Q: What does r²SCAN give for TiCo6Ge3Si3 (P3m1)?
A: The net magnetic moment is 0.26 μB/atom.

Q: What does PBEsol+U give for KCrS$_{2}$ (R-3m) ((0001) biaxial strain, ε = -3.6%)?
A: The net magnetic moment is 0.75 μB/atom.